First-principles data

diamond(100)-(2×1) surface whose dimer atoms each carry one F, etch step F(g) → F (on the site's own C), with the surface's C-C parted (the first reaction of F• near the C-C back bond of (*C)2(*CF)CF), A = 1.01 nm² per surface cell
functional: r2SCAN+rVV10
C-F distance at the transition state (a bond that the reaction forms): 1.91 Å
lower bound on the transition state's imaginary frequency: 269 cm-1